revPBE predicts that the (010) orthorhombic Li2AgCl3 surface (Immm) (7.9 Å slab) has an E_vac − E_VBM of 5.6 eV.

PBE+D3 predicts that a neutral Si vacancy defect (v_Si) (site 2 of 2) in monoclinic ordered Sn0.25Si0.75O2 (C2) (24-atom supercell, referenced to the pure elements) (remark: doubtful: it includes the strain energy of another functional's geometry) has a formation energy of 14.9 eV.

HSE06@PBE gives a 2D slab of monoclinic ordered InSe0.75S0.25 (Cm) (N = 2 layers) (remark: doubtful) an E_vac − E_VBM of 6.0 eV.

PBEsol gives the (100) surface of LiCuBr2 (Pmn21) (6.0 Å film) an E_vac − E_VBM of 5.3 eV.